Calculations on tetragonal ZrMo4 (space group I4/m) with EAM (force field) yield a volume per atom of 16.5 Å³/atom.
Calculations on orthorhombic Sc4AlInN6 (space group Cmmm) with HSE06 yield a volume per atom of 11.1 Å³/atom.
Calculations on monoclinic Sc6As2PSb2Bi (space group C2/m) with PET-MAD-S 1.6 (machine-learned potential) yield a volume per atom of 22.8 Å³/atom.
With PBEsol, we obtain for orthorhombic Sc2Ru3Al (space group Cmmm) a volume per atom of 15.0 Å³/atom.
Calculations on monoclinic Ti3Co3Ni2Al2 (space group C2/m) with r2SCAN yield a volume per atom of 12.4 Å³/atom.
Calculations on As4O2SeS3 (space group Cm) with SevenNet-0+D3(BJ) (machine-learned potential) yield a volume per atom of 19.6 Å³/atom.
Calculations on Mg2CdZnSe4 (space group Cm) with PBEsol yield a volume per atom of 25.7 Å³/atom.
With HSE06, we obtain for cubic ordered KTa0.5Nb0.5O3 (space group Fm-3m) a volume per atom of 12.6 Å³/atom.